DFT results

Compound; Symmetry; System; Theory; Remark; Result
Mo₂IrCo₅; Amm2; +0.75% shear strain between [010] and [100]; r2SCAN; -; "average nearest-neighbor distance ⟨dNN⟩ 2.510 angstrom; d_min(Mo–first shell) 2.480 angstrom"
Rb4Mg2SnSi; Amm2; on the lattice of Cs4Mg2SnSi; r2SCAN; -; "average nearest-neighbor distance ⟨dNN⟩ 3.324 angstrom; mean Rb-site bond distance (CN = 15) 4.308 angstrom"
Cu₂FeAlO₄; P3̄m1; +3% biaxial strain in the (10-10) plane, other dimensions held; PBEsol; -; "average nearest-neighbor distance ⟨dNN⟩ 1.907 angstrom; d_min(Fe–first shell) 1.946 angstrom; longest center-to-vertex distance in the Fe coordination polyhedron 1.955 angstrom"
Pb5Se2S2Te; Immm; on the lattice of Ba5Se2S2Te; HSE06; -; "average nearest-neighbor distance ⟨dNN⟩ 3.084 angstrom; mean Pb-site bond distance (CN = 6) 3.324 angstrom"
Cd₃Hg₄S₃Se₄; R3m; on the lattice of Cd3Pb4S3Se4; r2SCAN; doubtful: a control may not isolate what it is meant to, or may not be quite as described; "average nearest-neighbor distance ⟨dNN⟩ 2.629 angstrom; mean Hg-site bond distance (CN = 6) 3.001 angstrom"
C₁₀H₆Ga₂F₄N₄; C2/m; +3% uniaxial strain along [001], other dimensions held; r2SCAN+D3(BJ); -; "average nearest-neighbor distance ⟨dNN⟩ 1.308 angstrom; d_min(F–first shell) 1.760 angstrom; longest center-to-vertex distance in the F coordination polyhedron 1.760 angstrom"
InTlF6; R-3; on the lattice of InRhF6; HSE06; -; "average nearest-neighbor distance ⟨dNN⟩ 2.073 angstrom; mean Tl-site bond distance (CN = 6) 2.143 angstrom"
MnPdNi₄; F4̄3m; spins tetrahedral; PBEsol; -; average nearest-neighbor distance ⟨dNN⟩ 2.447 angstrom
Fe₄Ni₂InGa; P4̄m2; on the lattice of Fe4Ni2AlGa; r2SCAN; -; "average nearest-neighbor distance ⟨dNN⟩ 2.451 angstrom; mean In-site bond distance (CN = 8) 2.522 angstrom"
Sc₃FeIn; Pm3̄m; on the lattice of La3FeIn; PBEsol; -; "average nearest-neighbor distance ⟨dNN⟩ 2.805 angstrom; mean Sc-site bond distance (CN = 2) 2.590 angstrom"
BaZn₂Si₂O₇; Cmcm; +4.5% shear strain between [100] and [001]; r2SCAN; -; "average nearest-neighbor distance ⟨dNN⟩ 1.759 angstrom; d_min(Zn–first shell) 1.944 angstrom; longest center-to-vertex distance in the Zn coordination polyhedron 1.990 angstrom"
MgPb₃S₂SeTe; I4mm; +1.6% uniaxial strain along [110], other dimensions held; r2SCAN; -; "average nearest-neighbor distance ⟨dNN⟩ 2.776 angstrom; d_min(Mg–first shell) 2.462 angstrom; longest center-to-vertex distance in the Mg coordination polyhedron 2.582 angstrom"
MoAs₂; Cmc2₁; +2% biaxial strain in the (001) plane, other dimensions held; r2SCAN; -; "average nearest-neighbor distance ⟨dNN⟩ 2.491 angstrom; d_min(As–first shell) 2.427 angstrom; longest center-to-vertex distance in the As coordination polyhedron 2.672 angstrom"
SrAuAl; Pnma; on the lattice of CaAuAl; r2SCAN; -; "average nearest-neighbor distance ⟨dNN⟩ 2.739 angstrom; mean Sr-site bond distance (CN = 16) 3.383 angstrom"
SiSeS; P4̄m2; on the lattice of GeSeS; rev-vdW-DF2; -; "average nearest-neighbor distance ⟨dNN⟩ 2.276 angstrom; mean Si-site bond distance (CN = 4) 2.276 angstrom"
Ca2CoO3; C2/m; -; PBEsol; "not the ground state; doubtful"; average nearest-neighbor distance ⟨dNN⟩ 2.204 angstrom
VMnSe₅; P2₁/m; on the lattice of NbMnSe5; r2SCAN+rVV10; -; "average nearest-neighbor distance ⟨dNN⟩ 2.449 angstrom; mean V-site bond distance (CN = 8) 2.617 angstrom"
Ge₄RuP₄; P1; -2.25% uniaxial strain along [100], other dimensions held; HSE06; -; "average nearest-neighbor distance ⟨dNN⟩ 2.319 angstrom; d_min(P–first shell) 2.281 angstrom; longest center-to-vertex distance in the P coordination polyhedron 2.370 angstrom"
Ru3CoPtNi; P4mm; on the lattice of Fe3CoPtNi; PBEsol; -; "average nearest-neighbor distance ⟨dNN⟩ 2.484 angstrom; mean Ru-site bond distance (CN = 12) 2.567 angstrom"
alpha-BaCu₂Se₂; -; +2.4% biaxial strain in the (001) plane, other dimensions held; r2SCAN; -; "average nearest-neighbor distance ⟨dNN⟩ 2.638 angstrom; d_min(Cu–first shell) 2.489 angstrom; longest center-to-vertex distance in the Cu coordination polyhedron 2.825 angstrom"
FeWS₂Se₂; C2/m; on the lattice of SnWS2Se2; r2SCAN+rVV10; -; "average nearest-neighbor distance ⟨dNN⟩ 2.458 angstrom; mean Fe-site bond distance (CN = 6) 2.583 angstrom"
Fe5Ge2; Ibam; +2% biaxial strain in the (001) plane, other dimensions held; PBEsol; -; "average nearest-neighbor distance ⟨dNN⟩ 2.465 angstrom; d_min(Fe–first shell) 2.463 angstrom; longest center-to-vertex distance in the Fe coordination polyhedron 2.909 angstrom"
Nb5Cr4; I4/mmm; on the lattice of V5Cr4; r2SCAN; -; "average nearest-neighbor distance ⟨dNN⟩ 2.464 angstrom; mean Nb-site bond distance (CN = 14) 2.697 angstrom"
wolframite-type GaTaO4; P2/c; +2% biaxial strain in the (010) plane, other dimensions held; HSE06; -; "average nearest-neighbor distance ⟨dNN⟩ 1.951 angstrom; d_min(O–first shell) 1.913 angstrom; longest center-to-vertex distance in the O coordination polyhedron 2.131 angstrom"